DFT results

Compound  Space group  Case  Method  Remark  Result  expt.
Al4Te2SeS  P3m1  on the lattice of Ga4Te2SeS  PBE+D3(BJ)  -  bulk modulus K 33 GPa  -
hexagonal TaMoS4  P-6m2, #187  -  PBE+D3(BJ)  -  ΔEf -1.07 eV per atom  -
triclinic In2AlGaS6  P1, #1  -  HSE06@PBE  -  calculated Eg 2.53 eV  -
orthorhombic CoFe  Cmmm, #65  at a pressure of 8 GPa  MS2  -  magnetic moment 2.22 Bohr magnetons per atom  CoFe (CuZn type, Pm-3m) at ambient pressure: saturation moment per atom = 2.35 μB (0 K, ordered state)
orthorhombic Pd5CuSn2  Pmm2, #25  -  MACE-MPA-0 (machine-learned potential)  without LO-TO splitting  ω_max(Γ) 184 cm^-1  -
trigonal HfSSe  P-3m1, #164  -  optB88-vdW  -  cell volume per atom 23.6 Å³ per atom  -
rhombohedral HfTa2WC4  R3m, #160  biaxially strained by -2% in the (0001) plane  r²SCAN  -  DOS near EF (about ±0.4 eV) 0.285 states/eV per atom; strain-induced change in total energy 19.12 meV per atom; average in-plane stress (σxx + σyy)/2 (tensile > 0) -13.82 GPa  -
monoclinic TiSi2O6  C2, #5  biaxially strained by -1% in the (100) plane  MACE-MPA-0 (machine-learned potential)  -  strain-induced change in total energy 0.727 meV per atom; average in-plane stress (σxx + σyy)/2 (tensile > 0) -0.780 GPa  -